Formula  Space group  System  Method  Remark  Result
Ag  Fm-3m  free-standing 1.85 nm thick (100) film, 9 atomic layers, 300 K, current along [001]  DFT-r2SCAN  not checked against measurements  ballistic conductance normalised to width 19.1 G₀/nm; G_ballistic/A 0.800 ×10¹⁵ S/m²; Sharvin conductance per unit area relative to the bulk value 0.934; ratio of electrical conductivity to that of the bulk for a common constant relaxation time 0.890
wolfram  Im-3m  unsupported (111) film with a thickness of 1.83 nm, made, 20 monolayers, 300 K, transport along [1-21]  RPBE on rescaled r2SCAN geometries  not checked against measurements  ballistic conductance normalised to width 9.04 G₀/nm; G_ballistic/A 0.379 ×10¹⁵ S/m²; Sharvin conductance per unit area relative to the bulk value 0.444; ratio of electrical conductivity to that of the bulk for a common constant relaxation time 0.231
Ru2Si  Pnma  free-standing 0.4 nm thick (010) film, 2 atomic layers, 300 K, current along [001]  PBEsol + non-self-consistent spin-orbit coupling on rescaled r2SCAN geometries  not checked against measurements; very sensitive to the Fermi level  ballistic conductance per unit width for a Fermi level shift of -0.2 eV 2.99 G₀/nm; ballistic conductance per unit width for a Fermi level shift of -0.1 eV 2.24 G₀/nm; ballistic conductance per unit width for a Fermi level shift of +0.1 eV 2.88 G₀/nm; ballistic conductance per unit width for a Fermi level shift of +0.2 eV 3.83 G₀/nm
gold  Fm-3m  unsupported (100) film with a thickness of 0.41 nm, made, 2 monolayers, 300 K, transport along [001]  DFT-r2SCAN  not checked against measurements  ballistic conductance per unit width for a Fermi level shift of -0.2 eV 5.24 G₀/nm; ballistic conductance per unit width for a Fermi level shift of -0.1 eV 5.35 G₀/nm; ballistic conductance per unit width for a Fermi level shift of +0.1 eV 5.55 G₀/nm; ballistic conductance per unit width for a Fermi level shift of +0.2 eV 5.65 G₀/nm
elemental rhodium  Fm-3m  unsupported (111) film with a thickness of 2.2 nm, made, 10 monolayers, 300 K, transport along [10-1]  DFT-r2SCAN  not checked against measurements; magnetic here, unlike the bulk, perhaps spuriously; functionals differ widely on its moments  ballistic conductance per unit width for a Fermi level shift of -0.2 eV 54.1 G₀/nm; ballistic conductance per unit width for a Fermi level shift of -0.1 eV 53.6 G₀/nm; ballistic conductance per unit width for a Fermi level shift of +0.1 eV 50.7 G₀/nm; ballistic conductance per unit width for a Fermi level shift of +0.2 eV 50.1 G₀/nm
nickel monoaluminide  Pm-3m  unsupported (110) film with a thickness of 4.05 nm, made, 20 monolayers, 300 K, transport along [001]  RPBE on rescaled r2SCAN geometries  not checked against measurements  ballistic conductance normalised to width 47.9 G₀/nm; G_ballistic/A 0.901 ×10¹⁵ S/m²; Sharvin conductance per unit area relative to the bulk value 0.933; ratio of electrical conductivity to that of the bulk for a common constant relaxation time 0.822
ruthenium monoaluminide  Pm-3m  unsupported (110) film with a thickness of 1.05 nm, made, thickness: 5 atomic layers, top-side adsorbate: ordered H at 7.9 atoms/nm², temperature: 300 K, transport direction: [1-10]  RPBE on rescaled r2SCAN geometries  not checked against measurements; functionals differ widely on its moments  ballistic conductance normalised to width 9.74 G₀/nm; G_ballistic/A 0.707 ×10¹⁵ S/m²; Sharvin conductance per unit area relative to the bulk value 0.532; ratio of electrical conductivity to that of the bulk for a common constant relaxation time 0.442; ballistic conductance normalised by that of the bare film for the same transport direction 0.779
MoP  P-6m2  free-standing 1.75 nm thick (0001) film, 11 atomic layers, both faces Mo-terminated, with 5.5 F atoms/nm² adsorbed in an ordered layer on the top face, 300 K, current along [1-100]  RPBE on rescaled r2SCAN geometries  not checked against measurements  ballistic conductance per unit width for a Fermi level shift of -0.2 eV 14.5 G₀/nm; ballistic conductance per unit width for a Fermi level shift of -0.1 eV 13.4 G₀/nm; ballistic conductance per unit width for a Fermi level shift of +0.1 eV 13.3 G₀/nm; ballistic conductance per unit width for a Fermi level shift of +0.2 eV 13.0 G₀/nm
WC  P-6m2  free-standing 4.12 nm thick (0001) film, 29 atomic layers, both faces W-terminated, 300 K, current along [11-20]  PBEsol on rescaled r2SCAN geometries  not checked against measurements  ballistic conductance per unit width for a Fermi level shift of -0.2 eV 22.3 G₀/nm; ballistic conductance per unit width for a Fermi level shift of -0.1 eV 19.7 G₀/nm; ballistic conductance per unit width for a Fermi level shift of +0.1 eV 15.7 G₀/nm; ballistic conductance per unit width for a Fermi level shift of +0.2 eV 13.5 G₀/nm
iridium  Fm-3m  unsupported (111) film with a thickness of 1.78 nm, made, thickness: 8 atomic layers, top-side adsorbate: ordered O at 7.8 atoms/nm², temperature: 300 K, transport direction: [1-21]  DFT-r2SCAN  not checked against measurements  ballistic conductance normalised to width 32.9 G₀/nm; G_ballistic/A 1.43 ×10¹⁵ S/m²; Sharvin conductance per unit area relative to the bulk value 0.721; ratio of electrical conductivity to that of the bulk for a common constant relaxation time 0.540; ballistic conductance normalised by that of the bare film for the same transport direction 0.852
titanium disilicide  Fddd  unsupported (001) film with a thickness of 1.07 nm, made, lattice parameters ordered a < b < c, thickness 5 atomic layers, top face covered with an ordered layer of adsorbed nitrogen at 5.1 atoms/nm², [100] transport at 300 K  RPBE on rescaled r2SCAN geometries  not checked against measurements  ballistic conductance normalised to width 5.80 G₀/nm; G_ballistic/A 0.418 ×10¹⁵ S/m²; Sharvin conductance per unit area relative to the bulk value 0.632; ratio of electrical conductivity to that of the bulk for a common constant relaxation time 0.355
niobium monoarsenide  I4_1md  unsupported (001) film with a thickness of 1.18 nm, made, asymmetric slab of 8 atomic layers, ordered N adlayer (8.3 atoms/nm²) on the Nb-terminated top surface, 300 K, transport along the lower-conductivity in-plane <100> direction  PBEsol on rescaled r2SCAN geometries  not checked against measurements  ballistic conductance per unit width for a Fermi level shift of -0.2 eV 7.20 G₀/nm; ballistic conductance per unit width for a Fermi level shift of -0.1 eV 6.76 G₀/nm; ballistic conductance per unit width for a Fermi level shift of +0.1 eV 4.09 G₀/nm; ballistic conductance per unit width for a Fermi level shift of +0.2 eV 3.38 G₀/nm